Calculated properties

When intermetallic IrRh2Pt (space group #139) is calculated with MACE-MPA-0 (machine-learned potential), the average volume per atom is 14.5 A^3/atom.